Computed values

Calculations on InP in P-6m2 with GFN1-xTB (tight binding) yield an energy relative to the zinc blende structure of 170.3 meV/atom.
With DFT-PBEsol, we obtain for NiAs-type MgSe in P63/mmc an energy relative to the zinc blende structure of -41.43 meV/atom.
With DFT-PBEsol, we obtain for wurtzite BAs (remark: doubtful: it includes the strain energy of another functional's geometry) an energy relative to the zinc blende structure of 8.02 meV/atom.
With PBE+D3(BJ), we obtain for InAs in No. 59 (remark: doubtful: it includes the strain energy of another functional's geometry) an energy relative to the zinc blende structure of 179.9 meV/atom.